First-principles data

Formula & Space group & Method & L* & CIELAB a* & CIE b* & CIE 1976 a,b chroma \\
\hline
orthorhombic Hf$_{2}$ZrCu$_{4}$Ge$_{4}$ & No. 71 & r2SCAN & 76 & -1 & -2 & 2 \\
hexagonal Y$_{2}$ZnIn$_{3}$ & No. 194 & r2SCAN & 79 & -4 & 2 & 5 \\